First-principles data

| Formula | Symmetry | Case | Method | Remark | Result |
|---|---|---|---|---|---|
| gaseous Ni(dmap)2 | - | 10 Pa in 100 Pa of N2, dmap: 1-dimethylamino-2-propoxide | unimolecular rate theory on r2SCAN-D4//PBE0-D3(BJ) | the same calculation in ωB97M-V missed its lab check on main-group rates; faster routes may be missing; the fastest channel needs a change of spin, so may be far slower; a ground state's spin is unsure | log10 of the total unimolecular decomposition rate constant in s⁻¹ at 100 °C, one-step channels -10.4; log10 of the total unimolecular decomposition rate constant in s⁻¹ at 200 °C, one-step channels -3.3; log10 of the total unimolecular decomposition rate constant in s⁻¹ at 300 °C, one-step channels 0.2; log10 of the total unimolecular decomposition rate constant in s⁻¹ at 400 °C, one-step channels 2.5; thermal decomposition temperature, defined by k = 0.01 s⁻¹ for total one-step unimolecular decomposition 230 °C |
| ring cleavage of surface-bound cyclo[CCHCHCHCH] to give the open-chain species CHCHCHCHC* on Ru(0001) | - | - | rev-vdW-DF2 | this method missed its lab check | transition-state energy relative to the adsorbed reactant 0.58 eV |
| (OH + H)/AlN(101̄0) (one Al-OH bond per top Al, one N-H bond per top N) | - | Si atom (in Cl3Si; bonded to 3 Cl, and to O of the surface) of reacted SiCl4 (split into Cl3Si (on O) and Cl (with no bond to the surface)), surface coverage 1.08 nm⁻² | PBEsol ΔSCF on r2SCAN+rVV10 geometries | not checked against measurements; the surface is metastable, as it has a lower form; other products may be lower | Si 2p3/2 binding energy shift relative to Si bonded to 4 Cl in gas-phase SiCl₄ -2.44 eV |
| HfZrO4 | Pc | La on Zr's site, polar orthorhombic phase, Hf and Zr in alternate (001) planes, charge +1, spin 1, about C1 symmetry, nucleus: La with 8 O at 2.29 to 3.00 Å, part of the defect, 4.72 Å from the atom with the most spin | PBEsol on HSE06 geometries | a lower, rearranged state exists; the defect's images may have set the spin's place | Voronoi spin population of the atom 0.049 electrons |
| an extra Al atom in amorphous AlN | - | charge +3, mean over cells | r²SCAN | a learned potential made the glass | Bader charge of Al in the initial-state minimum before the hop 2.49 e; total magnetization at the starting point of the migration path 0 μB; closest-atom distance from Al at the starting site for migration 1.85 Å; deformation energy of the glass, initial site of the hop 6.88 eV |
| a-Al₂O₃ slab with 7.2 surface OH per nm² | - | reaction O-H* + SiH3Cl → O-SiH2Cl* + H2, 1.11 nm² surface unit cell | ωB97M-V//r2SCAN+rVV10 | r2SCAN+rVV10 missed its lab check on barriers; a higher saddle may lie on the way; includes a surface proton's move; one patch of a glass that a learned potential made; other bonds change too; the slab has a lower form | activation energy from the adsorbed state 1.33 eV |
| cubic AsB | - | nitrogen substitutional on arsenic (N(As)), zero net charge | r2SCAN + T-matrix and Boltzmann transport | this method missed its lab check | phononic thermal conductivity at 300 K with 1 × 10¹⁷ defects per cubic centimeter 1430 W/(m·K); lattice thermal conductivity at 300 K for a defect concentration of 1 × 10¹⁸ cm⁻³ 1270 W/(m·K); lattice thermal conductivity (LTC) with 1 × 10^19 defects/cm^3 at T = 300 K 681 W/(m·K); lattice thermal conductivity at 300 K for a defect concentration of 1 × 10²⁰ cm⁻³ 218 W/(m·K); phonon thermal conductivity at 300 K and a defect density of 1 × 10²¹ cm⁻³ 79.6 W/(m·K) |
| SiMe3(NHSiMe3) adsorbed on bare W(110) | - | 0.88 intact molecules per nm² | r2SCAN+rVV10 | at best metastable, as a reacted form is lower in r2SCAN+rVV10 | net atoms-in-molecules (Bader) charge on the adsorbate -0.12 e; Φ(with adsorbate) − Φ(without adsorbate) -1.53 eV |
| m-HfO₂ | - | hydrogen–fluorine defect pair (Hᵢ–Fᵢ), total spin moment of 1 μB in the -1 charge state and 0 μB in the -2 charge state, with a metastable structure in the -2 charge state | HSE06 | one charge is never the lowest (negative U); the pair isn't bound at some charges; one charge would lose its carrier to a band; such energies were too low in their lab check | vertical optical transition energy for electron ionization at q = -2 0.66 eV |
| bixbyite In2O3 | Ia-3 | F migration by the interstitial mechanism, path: the lowest for long-range travel, charge -1 | GGA-PBEsol | not checked against measurements | lowest eigenvalue of the saddle-point elastic dipole tensor relative to the orientation-averaged ground state (positive for lattice expansion) -2.8 eV; intermediate principal value of the saddle-point elastic dipole tensor relative to the orientation-averaged ground state (positive = expansive) 1.0 eV; largest principal value of the saddle-point elastic dipole tensor relative to the orientationally averaged ground-state dipole tensor (positive for lattice expansion) 6.4 eV |
| gas-phase ion-pair formation e⁻ + nPr → C3H6⁺ + H⁻ + e⁻ | - | parent molecule: propyl radical | ωB97M-V//ωB97X-D3(BJ) | not checked against measurements | thermochemical threshold at 0 K 10.07 eV |
| dissociative electron capture by gaseous VO₂(OH) to give VO(OH)⁻ and atomic oxygen | - | - | CCSD(T)//ωB97X-D3(BJ) | not checked against measurements; some of this molecule's thresholds have a large triples correction | thermochemical threshold at 0 K 4.73 eV |
| dissociation of adsorbed CH₂NCH₂ into adsorbed CH₂NCH and H on Mo/N-terminated β-Mo₂N(001) | - | - | r2SCAN+rVV10//rev-vdW-DF2 | not checked against measurements; the program warned about an electronic state | ΔE of reaction with adsorbates at infinite separation -0.12 eV |
| Σ33 [11̄0](118) symmetrical tilt grain boundary in body-centered cubic molybdenum | - | - | r²SCAN | not checked against measurements | W_sep 4.89 J m-2 |
| the gas-phase ligand exchange TiI4 + SiH3N(CH3)2 → Ti(N(CH3)2)I3 + SiH3I | - | - | ωB97M-V//ωB97X-D3(BJ) | not checked against measurements | enthalpic barrier at 298 K from infinitely separated reactants along the singlet reaction path 51.9 kJ mol⁻¹ |
| HfSiO₄ with an amorphous structure | - | reaction Hf-O + HCl → Hf-Cl + H-O of one molecule with one Hf-O bond, for one 2.11 Å bond chosen as representative, with 6 O around the Hf under attack and 1 Si plus 2 Hf around the leaving O, at 92° and 135° to the bond | r2SCAN+rVV10 | a learned potential made the glass; the attacked bond doesn't fully break | computed band gap Eg at Γ for the transition structure 4.59 eV; computed cell bandgap at the Γ point after the reaction 4.42 eV |
| the gas-phase dissociation ZnCl(OiPr) → ZnCl + OiPr | - | - | ωB97M-V//ωB97X-D3(BJ) | not checked against measurements | BDE(0 K) 3.58 eV |
| beta-Si₃N₄ (0001) surface, 6.0 NH₂/nm² + 6.0 NH/nm² | - | reaction Ru(chd)(CO)3 → Ru(chd)(CO)2* + CO (neutral ligand's displacement; chd = 1,3-cyclohexadiene), surface cell area 1.50 nm² | r2SCAN+rVV10 | - | Bader charge of reacting N (TS) -1.55 e; Bader charge of reacting Ru (TS) 0.84 e; Bader charge of reacting C (TS) 1.08 e |
| an isolated pair of neutral Na and I atoms | - | lowest electronic state found | scalar-relativistic r2SCAN | - | energy spacing of the two most stable electronic configurations identified at an interatomic distance of 0.6 Å 0.11 eV |
| the gas-phase dissociative ionization e⁻ + SiI(NMe2) → Si(NMe2)⁺ + I + 2 e⁻ | - | - | B2GP-PLYP-D3(BJ)//ωB97X-D3(BJ) | not checked against measurements | thermochemical threshold at 0 K 9.36 eV |
| Cu₄Se₃Tl | P4/mmm, no. 123 | cell and coordinates from the r²SCAN meta-GGA | LAK | - | G/A (ballistic) across (001) 0.0888 ×10¹⁵ S/m²; G/A (ballistic) across (100) 0.283 ×10¹⁵ S/m²; G/A (ballistic) across (110) 0.269 ×10¹⁵ S/m²; G/A (ballistic) across (101) 0.267 ×10¹⁵ S/m²; G/A (ballistic) across (111) 0.261 ×10¹⁵ S/m² |
| wurtzite ZnO with 8.33% Cd on the cation sublattice | - | fully relaxed, single Zn₄₄Cd₄O₄₈ SQS | r2SCAN+rVV10 | - | (Z*11 + Z*22)/2 of Zn, mean, with axis 3 along c 2.10 e; mean Z*zz of Zn (z ∥ c) 2.15 e; (Z*11 + Z*22)/2 of Cd, mean, with axis 3 along c 2.20 e; mean Z*zz of Cd (z ∥ c) 2.25 e; (Z*11 + Z*22)/2 of O, mean, with axis 3 along c -2.11 e; mean Z*zz of O (z ∥ c) -2.16 e |
| SrSnO₃ in its perovskite form | - | (001)-oriented film under +3% biaxial strain, Pnma phase | DD-PBE0 on r2SCAN+rVV10 geometries | not checked against measurements | computed band-gap energy 3.6 eV |
| gaseous ReF6 | - | name: rhenium hexafluoride | binary-encounter-Bethe (BEB) theory on Hartree-Fock orbitals with an ωB97M-V threshold | not checked against measurements; Hartree-Fock's electronic state may differ from DFT's | Maxwellian electron-impact ionization rate coefficient at Te = 2 eV 1.4e-17 m³/s; Maxwellian electron-impact ionization rate coefficient at Te = 3 eV 2e-16 m³/s; Maxwellian electron-impact ionization rate coefficient at Te = 5 eV 2.7e-15 m³/s; Maxwellian electron-impact ionization rate coefficient at Te = 10 eV 2.7e-14 m³/s |
| gaseous BMe(NH2) | - | name: amido(methyl)boron | ωB97X-D3(BJ) | - | q_Hirshfeld(B) 0.08 e; Hirshfeld partial charge on the methyl (Me) ligand -0.08 e; sum of Hirshfeld atomic charges in the amido ligand 0.00 e; B Hirshfeld spin population 0.77; spin population on the CH₃ ligand from Hirshfeld analysis 0.12; Hirshfeld Nα − Nβ for the amido ligand 0.11 |
| an adlayer of SiF on Si-terminated IrSi(011) (axes b < a < c) | - | 1.57 nm² cell | rev-vdW-DF2 | - | eΦ at an adsorbate coverage of 5.7 per nm² 5.54 eV; average Bader charge per adsorbate at a coverage of 5.7 nm⁻² 0.49 e; eΦ at an adsorbate coverage of 6.4 per nm² 5.84 eV; average Bader charge per adsorbate at a coverage of 6.4 nm⁻² 0.43 e; eΦ at an adsorbate coverage of 7.6 per nm² 5.87 eV; average Bader charge per adsorbate at a coverage of 7.6 nm⁻² 0.33 e |
| the gas-phase dissociative ionization e⁻ + RhCp(PH3) → Rh(PH3) + Cp⁺ + 2 e⁻ | - | - | B2GP-PLYP-D3(BJ)//ωB97X-D3(BJ) | not checked against measurements; a ground state's spin is unsure | thermochemical threshold at 0 K 11.10 eV |
| benzaldehyde adsorbed on α-cristobalite SiO2(101) with 2.4 OSiMe3 and 2.4 OH per nm² | - | coverage 0.61 per nm², reacted: C8H9O (with CH3 from the surface, on Si) | RPBE-D3//r2SCAN+rVV10 | not checked against measurements; one of several forms of this termination; other products may be lower | reactive adsorption energy relative to the gas-phase molecule (negative = exothermic) -1.64 eV |
| splitting of adsorbed Ta(CH₃)₃Cl₂ into adsorbed Ta(CH₃)₃Cl and one chlorine adatom on the nitrogen-terminated (101̄1) plane of epsilon-phase TaN | - | - | rev-vdW-DF2 | this method puts whole depositions too far uphill | ΔE of reaction with adsorbates at infinite separation -1.34 eV |
| the aqueous equilibrium [Co(H2O)6]³⁺ + C6H4N3⁻ ⇌ [Co(C6H4N3)(H2O)5]²⁺ + H2O | - | ligand, in any protonation state: benzotriazole | PBE0-D3(BJ)/SMD//B3LYP-D4 with 12 explicit outer waters | the same calculation in ωB97M-V/SMD missed its lab check; the method's mean absolute error on like measurements is 2.2 log units; a ligand is largely a radical, so the oxidation state is only formal; a species' energy may be somewhat high, as it was relaxed in another filling of its open shell | log10 of the stability constant at 25 °C 6.5 |
| low-density amorphous structure of InGaZnO₄ at 4.75 grams per cubic centimetre | - | Zn atom (bonded to 4 O; 3.36 Å from the defect) at an O vacancy holding one H (charge +1; as H on metal; the missing O was bonded to 1 In and 3 Zn; nearest metals Zn at 1.9 Å, In at 1.9 Å, Zn at 2.0 Å, Zn at 3.1 Å and Zn at 3.2 Å) | r²SCAN | not checked against measurements; a learned potential made the glass; without the cell's charged background, about 0.2 eV higher per unit of positive charge; with the core hole its sign may differ | Zn 1s XPS binding energy shift (initial-state approximation) referenced to the mean of all Zn sites in the defect-free film -0.30 eV; initial-state Zn 1s core-level shift (CLS) from the same atom's binding energy in the pristine structure -0.10 eV |
| NiCp2 adsorbed on bare TiN(100) | - | 0.86 intact molecules per nm² | vdW-DF2 | at best metastable, as a reacted form is lower in r2SCAN+rVV10 | shortest bond length between an C atom of the adsorbate and an Ti atom of the surface 2.75 Å |